Calculated properties

Task: estimate the collision-limit rate theory on PBE0-D3(BJ)//ωB97X-D3(BJ) result for the gas-phase ligand exchange ScCp2Cl + AlH3 → ScHCp2 + AlH2Cl (remark: not checked against measurements; no saddle was found, and the real rate may be far lower; the pair may be trapped as a complex).
Answer: base-10 logarithm of an upper limit to the limiting high-pressure rate constant k∞ in cm³ molecule⁻¹ s⁻¹ at 100 °C -16.4, base-10 logarithm of an upper limit to the limiting high-pressure rate constant k∞ in cm³ molecule⁻¹ s⁻¹ at 200 °C -14.7, base-10 logarithm of an upper limit to the limiting high-pressure rate constant k∞ in cm³ molecule⁻¹ s⁻¹ at 300 °C -13.6 and base-10 logarithm of an upper limit to the limiting high-pressure rate constant k∞ in cm³ molecule⁻¹ s⁻¹ at 400 °C -12.9

Q: What does collision theory for hard spheres 5 Å across give for the gas-phase reaction Al(CH3CH(CH3)O)(CH3)2 + Si(OH)(NH2)3 → Al(OSi(NH2)3)(CH3)2 + CH3CH(CH3)OH (second reactant: a molecular model of a silanol on nitride; surface modeled: silicon nitride) (remark: not checked against measurements; no saddle was found, and the real rate may be far lower)?
A: The base-10 logarithm of an upper limit to the limiting high-pressure rate constant k∞ in cm³ molecule⁻¹ s⁻¹ at 100 °C is -9.5, the base-10 logarithm of an upper limit to the limiting high-pressure rate constant k∞ in cm³ molecule⁻¹ s⁻¹ at 200 °C is -9.5, the base-10 logarithm of an upper limit to the limiting high-pressure rate constant k∞ in cm³ molecule⁻¹ s⁻¹ at 300 °C is -9.4 and the base-10 logarithm of an upper limit to the limiting high-pressure rate constant k∞ in cm³ molecule⁻¹ s⁻¹ at 400 °C is -9.4.

Q: What does collision theory for hard spheres 5 Å across give for the metathesis reaction InCl3 + BH3 → InHCl2 + BH2Cl in the gas phase (remark: not checked against measurements; no saddle was found, and the real rate may be far lower)?
A: The base-10 logarithm of an upper limit to the limiting high-pressure rate constant k∞ in cm³ molecule⁻¹ s⁻¹ at 100 °C is -9.2, the base-10 logarithm of an upper limit to the limiting high-pressure rate constant k∞ in cm³ molecule⁻¹ s⁻¹ at 200 °C is -9.2, the base-10 logarithm of an upper limit to the limiting high-pressure rate constant k∞ in cm³ molecule⁻¹ s⁻¹ at 300 °C is -9.1 and the base-10 logarithm of an upper limit to the limiting high-pressure rate constant k∞ in cm³ molecule⁻¹ s⁻¹ at 400 °C is -9.1.

Task: estimate the collision-limit rate theory on CCSD(T)//ωB97X-D3(BJ) result for the metathesis reaction ScCl3 + Al(C2H5)3 → Sc(C2H5)Cl2 + Al(C2H5)2Cl in the gas phase (remark: not checked against measurements; no saddle was found, and the real rate may be far lower; the pair may be trapped as a complex).
Answer: base-10 logarithm of an upper limit to the limiting high-pressure rate constant k∞ in cm³ molecule⁻¹ s⁻¹ at 100 °C -11.7, base-10 logarithm of an upper limit to the limiting high-pressure rate constant k∞ in cm³ molecule⁻¹ s⁻¹ at 200 °C -11.0, base-10 logarithm of an upper limit to the limiting high-pressure rate constant k∞ in cm³ molecule⁻¹ s⁻¹ at 300 °C -10.6 and base-10 logarithm of an upper limit to the limiting high-pressure rate constant k∞ in cm³ molecule⁻¹ s⁻¹ at 400 °C -10.3

Task: estimate the collision-limit rate theory on CCSD(T)//ωB97X-D3(BJ) result for the protolytic ligand substitution of ScCl3(g) with CH3CH(CH3)OH(g) that produces Sc(CH3CH(CH3)O)Cl2(g) and releases HCl(g) (remark: the same calculation in ωB97M-V missed its lab check on rates; no saddle was found, and the real rate may be far lower; the pair may be trapped as a complex).
Answer: base-10 logarithm of an upper limit to the limiting high-pressure rate constant k∞ in cm³ molecule⁻¹ s⁻¹ at 100 °C -10.8, base-10 logarithm of an upper limit to the limiting high-pressure rate constant k∞ in cm³ molecule⁻¹ s⁻¹ at 200 °C -10.7, base-10 logarithm of an upper limit to the limiting high-pressure rate constant k∞ in cm³ molecule⁻¹ s⁻¹ at 300 °C -10.7 and base-10 logarithm of an upper limit to the limiting high-pressure rate constant k∞ in cm³ molecule⁻¹ s⁻¹ at 400 °C -10.6

Task: estimate the collision-limit rate theory on r²SCAN-D4//ωB97X-D3(BJ) result for the gas-phase silylation ScCl3 + SiH2Cl2 → Sc(SiHCl2)Cl2 + HCl (remark: not checked against measurements; no saddle was found, and the real rate may be far lower; a second search found a slower path, over a saddle).
Answer: base-10 logarithm of an upper limit to the limiting high-pressure rate constant k∞ in cm³ molecule⁻¹ s⁻¹ at 100 °C -31.3, base-10 logarithm of an upper limit to the limiting high-pressure rate constant k∞ in cm³ molecule⁻¹ s⁻¹ at 200 °C -26.7, base-10 logarithm of an upper limit to the limiting high-pressure rate constant k∞ in cm³ molecule⁻¹ s⁻¹ at 300 °C -23.7 and base-10 logarithm of an upper limit to the limiting high-pressure rate constant k∞ in cm³ molecule⁻¹ s⁻¹ at 400 °C -21.6

Q: What does collision-limit rate theory on PBE0-D3(BJ)//ωB97X-D3(BJ) give for the metathesis reaction HfI4 + Al(CH3)2Cl → HfClI3 + Al(CH3)2I in the gas phase (remark: not checked against measurements; no saddle was found, and the real rate may be far lower)?
A: The base-10 logarithm of an upper limit to the limiting high-pressure rate constant k∞ in cm³ molecule⁻¹ s⁻¹ at 100 °C is -9.6, the base-10 logarithm of an upper limit to the limiting high-pressure rate constant k∞ in cm³ molecule⁻¹ s⁻¹ at 200 °C is -9.6, the base-10 logarithm of an upper limit to the limiting high-pressure rate constant k∞ in cm³ molecule⁻¹ s⁻¹ at 300 °C is -9.6 and the base-10 logarithm of an upper limit to the limiting high-pressure rate constant k∞ in cm³ molecule⁻¹ s⁻¹ at 400 °C is -9.5.

Q: What does collision-limit rate theory on r²SCAN-D4//ωB97X-D3(BJ) give for the gas-phase ligand exchange CoCl2 + BH3 → CoHCl + BH2Cl (remark: not checked against measurements; no saddle was found, and the real rate may be far lower)?
A: The base-10 logarithm of an upper limit to the limiting high-pressure rate constant k∞ in cm³ molecule⁻¹ s⁻¹ at 100 °C is -17.3, the base-10 logarithm of an upper limit to the limiting high-pressure rate constant k∞ in cm³ molecule⁻¹ s⁻¹ at 200 °C is -15.3, the base-10 logarithm of an upper limit to the limiting high-pressure rate constant k∞ in cm³ molecule⁻¹ s⁻¹ at 300 °C is -14.0 and the base-10 logarithm of an upper limit to the limiting high-pressure rate constant k∞ in cm³ molecule⁻¹ s⁻¹ at 400 °C is -13.0.

Q: What does collision-limit rate theory on r²SCAN-D4//ωB97X-D3(BJ) give for the homogeneous gas-phase protolytic reaction between GaF3 and CH3OH producing Ga(CH3O)F2 and HF (remark: the same calculation in ωB97M-V missed its lab check on rates; no saddle was found, and the real rate may be far lower; the pair may be trapped as a complex)?
A: The base-10 logarithm of an upper limit to the limiting high-pressure rate constant k∞ in cm³ molecule⁻¹ s⁻¹ at 100 °C is -11.9, the base-10 logarithm of an upper limit to the limiting high-pressure rate constant k∞ in cm³ molecule⁻¹ s⁻¹ at 200 °C is -11.4, the base-10 logarithm of an upper limit to the limiting high-pressure rate constant k∞ in cm³ molecule⁻¹ s⁻¹ at 300 °C is -11.0 and the base-10 logarithm of an upper limit to the limiting high-pressure rate constant k∞ in cm³ molecule⁻¹ s⁻¹ at 400 °C is -10.7.

Q: What does collision-limit rate theory on PBE0-D3(BJ)//ωB97X-D3(BJ) give for the metathesis reaction HfI4 + BH3 → HfHI3 + BH2I in the gas phase (remark: not checked against measurements; no saddle was found, and the real rate may be far lower)?
A: The base-10 logarithm of an upper limit to the limiting high-pressure rate constant k∞ in cm³ molecule⁻¹ s⁻¹ at 100 °C is -23.7, the base-10 logarithm of an upper limit to the limiting high-pressure rate constant k∞ in cm³ molecule⁻¹ s⁻¹ at 200 °C is -20.2, the base-10 logarithm of an upper limit to the limiting high-pressure rate constant k∞ in cm³ molecule⁻¹ s⁻¹ at 300 °C is -17.8 and the base-10 logarithm of an upper limit to the limiting high-pressure rate constant k∞ in cm³ molecule⁻¹ s⁻¹ at 400 °C is -16.2.

Q: What does collision-limit rate theory on CCSD(T)//ωB97X-D3(BJ) (ωB97X-V for some structures) give for the homogeneous gas-phase protolytic reaction between MoCl5 and HCOOH producing Mo(HCOO)Cl4 and HCl (remark: the same calculation in ωB97M-V missed its lab check on rates; no saddle was found, and the real rate may be far lower)?
A: The base-10 logarithm of an upper limit to the limiting high-pressure rate constant k∞ in cm³ molecule⁻¹ s⁻¹ at 100 °C is -9.5, the base-10 logarithm of an upper limit to the limiting high-pressure rate constant k∞ in cm³ molecule⁻¹ s⁻¹ at 200 °C is -9.5, the base-10 logarithm of an upper limit to the limiting high-pressure rate constant k∞ in cm³ molecule⁻¹ s⁻¹ at 300 °C is -9.6 and the base-10 logarithm of an upper limit to the limiting high-pressure rate constant k∞ in cm³ molecule⁻¹ s⁻¹ at 400 °C is -9.6.

Q: What does collision-limit rate theory on CCSD(T)//ωB97X-D3(BJ) give for the metathesis reaction TiI4 + BH3 → TiHI3 + BH2I in the gas phase (remark: not checked against measurements; no saddle was found, and the real rate may be far lower)?
A: The base-10 logarithm of an upper limit to the limiting high-pressure rate constant k∞ in cm³ molecule⁻¹ s⁻¹ at 100 °C is -22.1, the base-10 logarithm of an upper limit to the limiting high-pressure rate constant k∞ in cm³ molecule⁻¹ s⁻¹ at 200 °C is -18.9, the base-10 logarithm of an upper limit to the limiting high-pressure rate constant k∞ in cm³ molecule⁻¹ s⁻¹ at 300 °C is -16.7 and the base-10 logarithm of an upper limit to the limiting high-pressure rate constant k∞ in cm³ molecule⁻¹ s⁻¹ at 400 °C is -15.2.

Task: estimate the collision-limit rate theory on PW6B95-D3(BJ)//ωB97X-D3(BJ) result for the metathesis reaction Hf(CH3O)4 + BH3 → HfH(CH3O)3 + BH2OCH3 in the gas phase (remark: not checked against measurements; no saddle was found, and the real rate may be far lower; the pair may be trapped as a complex).
Answer: base-10 logarithm of an upper limit to the limiting high-pressure rate constant k∞ in cm³ molecule⁻¹ s⁻¹ at 100 °C -9.3, base-10 logarithm of an upper limit to the limiting high-pressure rate constant k∞ in cm³ molecule⁻¹ s⁻¹ at 200 °C -9.2, base-10 logarithm of an upper limit to the limiting high-pressure rate constant k∞ in cm³ molecule⁻¹ s⁻¹ at 300 °C -9.2 and base-10 logarithm of an upper limit to the limiting high-pressure rate constant k∞ in cm³ molecule⁻¹ s⁻¹ at 400 °C -9.1

Task: estimate the collision-limit rate theory on PBE0-D3(BJ)//ωB97X-D3(BJ) result for the gas-phase protolysis Ni(acac)2 + CH3OH → Ni(CH3O)(acac) + Hacac (Hacac: acetylacetone (enol), acac: acetylacetonate) (remark: the same calculation in ωB97M-V missed its lab check on rates; no saddle was found, and the real rate may be far lower; a ground state's spin is unsure).
Answer: base-10 logarithm of an upper limit to the limiting high-pressure rate constant k∞ in cm³ molecule⁻¹ s⁻¹ at 100 °C -22.0, base-10 logarithm of an upper limit to the limiting high-pressure rate constant k∞ in cm³ molecule⁻¹ s⁻¹ at 200 °C -19.0, base-10 logarithm of an upper limit to the limiting high-pressure rate constant k∞ in cm³ molecule⁻¹ s⁻¹ at 300 °C -17.0 and base-10 logarithm of an upper limit to the limiting high-pressure rate constant k∞ in cm³ molecule⁻¹ s⁻¹ at 400 °C -15.6

Q: What does collision theory for hard spheres 5 Å across give for the gas-phase oxidative addition Ir(C2H4)Cp + HCl → IrH(C2H4)CpCl (remark: not checked against measurements; no saddle was found, and the real rate may be far lower; may be far slower at low pressure)?
A: The base-10 logarithm of an upper limit to the limiting high-pressure rate constant k∞ in cm³ molecule⁻¹ s⁻¹ at 100 °C is -9.4, the base-10 logarithm of an upper limit to the limiting high-pressure rate constant k∞ in cm³ molecule⁻¹ s⁻¹ at 200 °C is -9.4, the base-10 logarithm of an upper limit to the limiting high-pressure rate constant k∞ in cm³ molecule⁻¹ s⁻¹ at 300 °C is -9.3 and the base-10 logarithm of an upper limit to the limiting high-pressure rate constant k∞ in cm³ molecule⁻¹ s⁻¹ at 400 °C is -9.3.

Task: estimate the collision theory for hard spheres 5 Å across result for the gas-phase oxidative addition Ru(PhEt) + HI → RuH(PhEt)I (PhEt: ethylbenzene) (remark: not checked against measurements; no saddle was found, and the real rate may be far lower; needs a change of spin, so may be far slower; may be far slower at low pressure).
Answer: log10 of the upper limit to the high-pressure rate constant (cm³ molecule⁻¹ s⁻¹) for the singlet pathway at 100 °C -9.6, log10 of the upper limit to the high-pressure rate constant (cm³ molecule⁻¹ s⁻¹) for the singlet pathway at 200 °C -9.6, log10 of the upper limit to the high-pressure rate constant (cm³ molecule⁻¹ s⁻¹) for the singlet pathway at 300 °C -9.5 and log10 of the upper limit to the high-pressure rate constant (cm³ molecule⁻¹ s⁻¹) for the singlet pathway at 400 °C -9.5